| compound | symmetry | method | electronic DOS in a window of about ±0.4 eV centered on the Fermi energy [states/eV per atom] |
|---|---|---|---|
| Sc2Se | #62 | LDA | 0.960 |